With transition-state theory on r2SCAN+rVV10, we obtain for the reaction N-H* + WF6 → N-WF5* + HF (first ligand exchange) on α-cristobalite SiO$_{2}$(101) with NH$_{2}$ at an areal density of 4.9 × 10¹⁴ cm⁻² (slab area 1.63 nm² per cell) (remark: this method missed its lab check on barriers; the products lie above the transition state; the surface is metastable, as it has a lower form) a log_10 k(300 °C) for barrier crossing by the adsorbed reactant (k in s⁻¹) of 7.3 and a log_10 k(400 °C) for barrier crossing by the adsorbed reactant (k in s⁻¹) of 8.0.